- Sm3InN (Pm-3m): PW91 density of states within about 0.4 eV of the Fermi level 1.979 states/eV per atom, spin polarisation near the Fermi level 61.47 %, largest spin moment on one atom 5.896 μB
- ordered In0.2Ga0.2Al0.6As (Imm2), (100) facet, 8.1 Å thick layer: PBE+D3(BJ) electron affinity 4.1 eV
- FePt2Ni (Pmmm), (110) surface, 6.5 Å film: optB88-vdW work function 5.2 eV
- Sr4BiSb (I4mm): SevenNet-0 (machine-learned potential) bulk modulus 23 GPa
- Al2PbGeI2, In-on-Ge substitution in a sheet, sublattice concentration 1/4: PBE lattice constant a 4.095 Å, height between the outermost atoms 8.877 Å, mean distance from the doped site to its 6 nearest neighbours 3.004 Å, change in area per atom 1.238 %
- TaMo (Pm-3m), (110) facet, 9.0 Å thick layer: PET-OMAD-S (machine-learned potential) surface energy 2.9 J/m2
- BiSbSeTe2 (R3m), two-dimensional crystal, 1 ML: PBE+D3 calculated smallest direct gap 1.068 eV
- BiAlS3 (P3m1), two-dimensional crystal, 1 ML: r2SCAN+D4 (remark: doubtful: it includes the strain energy of another functional's geometry) energy of formation -0.8 eV/atom
- ordered In0.25Ga0.25Al0.5N (Pm), C-on-N substitution (next to 3 Al and 1 Ga), 12.5% C doping: PBE net spin moment of the cell 0.912 μB, largest spin moment on one atom 0.316 μB
- Pt3Hg (Pm-3m), (111) facet, 6.9 Å thick layer: r2SCAN+rVV10 (remark: doubtful: it includes the strain energy of another functional's geometry) surface energy 1.5 J/m2
- ordered Sc0.5Ga0.5N (P3m1), (11-20) facet, 10.1 Å thick layer: PBEsol calculated smallest direct gap 1.963 eV
- TiSiO4 (titanium orthosilicate) (Pmc21): SCAN (remark: doubtful) hole mass (harmonic mean over directions) 1.704 m_e
- Hf3MoC4 (R-3m): r2SCAN+rVV10 density of states within about 0.4 eV of the Fermi level 0.205 states/eV per atom
- LaVN2F2 (Imma): PW91 volume 17 Å³/atom
- β-copper(I) chloride, (11-20) facet, 7.7 Å thick layer: CHGNet 0.3.0 (machine-learned potential) surface energy -0.1 J/m2
- MgSnAs2 (R3m), neutral H in an interstitial position, 28-atom supercell: r²SCAN (remark: doubtful: the average over energy may be far from the value at the Fermi level itself, and can even change the other way) density of states within about 0.4 eV of the Fermi level 0.119 states/eV per atom
- LaLuO3 (lanthanum lutetium oxide) (P3m1), (11-20) facet, 5.6 Å thick layer: HSE06 electron affinity 1.3 eV
- ordered Sc0.5In0.5N, (110)-oriented film, ≈9-Å-thick layer, film plane {100} in the underlying cubic frame, outermost Sc exchanged for Y: r²SCAN ionization energy 3.3 eV
- ordered Al0.5Ga0.5N (P-4m2), (100) facet, 11.0 Å thick layer: r²SCAN mean distance to the nearest neighbour 1.876 Å, distance between the film's outermost nuclei 9.455 Å, shortest distance between two atoms 1.784 Å
- CsRbSnF6 (P3m1), (11-20) surface, 12.4 Å film: PBEsol electron affinity 3.0 eV
- Sc2InCu3O6 (C2/m): r²SCAN mean electron mass 0.75 m_e
- Ga3P2Sb (Imm2), (010) facet, 6.1 Å thick layer: RPBE work function 4.4 eV
- HfZrSi2O8 (I-4m2): PBE mean electronic relative permittivity 4.043
- Li2Zn3Te4 (P-43m): PBEsol energy of formation -0.6 eV/atom